Simulation summary

Crystal	Symmetry	Case	Theory	Remark	Electron affinity [eV]
(100)-oriented Rb3CrF7 surface	P4/mbm	Rb-terminated, with F beneath, from the bulk band edges	HSE06 hybrid DFT	-	4.79
cubic Pb2ScTaO6	Fm-3m	(110) surface, ending in half a plane of O over Pb2ScTaO2, from the bulk band edges	r2SCAN meta-GGA	-	3.04
Si2BP	I-42d	(112) surface, ending in Si over Si and BP, from the bulk band edges	HSE06 hybrid DFT	-	4.71
(001)-oriented MnAlSi surface	I4mm	Si-terminated, with Mn beneath, from the bulk band edges	r2SCAN meta-GGA	-	4.05
(110)-oriented magnesium thiogallate surface	C2/c	terminated by S (out of GaS), with Ga (out of GaS), S (out of GaS), Ga (out of GaS) and S beneath, from the bulk band edges	r2SCAN meta-GGA	-	3.76
MnCrF4	P21/c	(010) surface, ending in F over F and MnCr, from the bulk band edges	r2SCAN+U	-	2.87
CaMg3SiN4	I41/a	(110) surface, ending in N over Ca, Ca and N, from the bulk band edges	HSE06 hybrid DFT	-	0.77
(10-10)-oriented hexagonal barium monoaluminate surface	P63	O-terminated, with 2 Al beneath, from the bulk band edges	r2SCAN meta-GGA	-	2.16
MgHgS2	R3m	(11-20) surface, ending in MgHgS2 over MgHgS2, from the bulk band edges	HSE06 hybrid DFT	-	4.62
(210)-oriented cubic perovskite strontium metasilicate surface	-	terminated by a half-occupied layer of SrO, with SiO2 beneath, from the bulk band edges	r2SCAN meta-GGA	-	1.27
(001)-oriented YAgHfS4 surface	Imma	Ag-terminated, with 2 S beneath, from the bulk band edges	r2SCAN meta-GGA	-	4.35
(11-20)-oriented K6CoSe4 surface	P63mc	K-terminated, with KSe beneath, from the bulk band edges	r2SCAN+rVV10	-	0.94
AgZn2InS4	I-42m	(110) surface, ending in AgInS2 over Zn2S2, from the bulk band edges	HSE06 hybrid DFT	-	4.18
beta-ReCl4	P2/c	(001) surface, ending in Cl over Cl and Cl, from the bulk band edges	HSE06 hybrid DFT	-	5.22
C14H14Cl2N4Zn	P21	(100) surface, ending in H (out of CH2) over H (out of NH), H, half a plane of C, C, N (out of NH), Cl, CH (out of CH2) and CH3, from the bulk band edges	r2SCAN+rVV10	-	1.43
(011)-oriented SrLaGaS4 surface	P21/m	S-terminated, with Sr beneath, from the bulk band edges	r2SCAN+rVV10	-	3.13
(10-12)-oriented CaSnTeO6 surface	P-31c	terminated by 2 O, with O beneath, from the bulk band edges	HSE06 hybrid DFT	-	4.18
(011)-oriented sodium bichromate surface	P-1	terminated by a half-occupied layer of O, with O, Cr, a half-occupied layer of O and Na2CrO3 beneath, from the bulk band edges	HSE06 hybrid DFT	-	4.94
(101)-oriented Ag2AlBSe4 surface	I-4	Ag-terminated, with Se beneath, from the bulk band edges	HSE06 hybrid DFT	-	3.48
(331)-oriented half-Heusler TaRhSn surface	-	Sn-terminated, with Rh beneath, from the bulk band edges	r2SCAN meta-GGA	-	3.66
CsCuS4	P212121	(001) surface, ending in Cs over S, from the bulk band edges	HSE06 hybrid DFT	-	1.55
YBO2Se	Cmc21	(130) surface, ending in Se over O, from the bulk band edges	HSE06 hybrid DFT	-	3.31
(110)-oriented wurtzite-derived beryllium silicon nitride surface	-	BeN-terminated, with BeN and SiN beneath, from the bulk band edges	r2SCAN meta-GGA	-	1.91
delafossite LuAgO2	R-3m	(0001) surface, ending in half a plane of Ag over O, from the bulk band edges	r2SCAN meta-GGA	-	1.74
(110)-oriented distorted infinite-layer CaFeO2 surface	-	terminated by a half-occupied layer of Fe, with O beneath, from the bulk band edges	r2SCAN+U	-	3.11
(100)-oriented GdFeO3-type YVO3 surface	-	terminated by 2 O, with Y beneath, from the bulk band edges	r2SCAN+U	-	3.21
(0001)-oriented W2SeS3 surface	P-6m2	Se-terminated, with W beneath, from the bulk band edges	r2SCAN+rVV10	-	4.11
(010)-oriented Na2S2O6·2H2O surface	Pnma	H-terminated, with H (out of NaH), O, Na (out of NaH) and 2 O beneath, from the bulk band edges	r2SCAN meta-GGA	-	-0.62
(001)-oriented Y6IrI10 surface	P-1	I-terminated, with I and I beneath, from the bulk band edges	HSE06 hybrid DFT	-	3.74
shimazakiite-4O (calcium pyroborate)	-	(001)-oriented surface, O-terminated, with Ca beneath, from the bulk band edges	HSE06 hybrid DFT	-	0.57
(110)-oriented anti-K2NiF4-type Ca4Bi2O surface	-	terminated by a half-occupied layer of Ca, with Ca2Bi2O beneath, from the bulk band edges	HSE06 hybrid DFT	-	1.28
(001)-oriented C8H7NdO9 surface	P-1	terminated by O (out of HO), with O, a half-occupied layer of C, H, H (out of HO) and HO beneath, from the bulk band edges	r2SCAN+rVV10	4f levels left out	4.28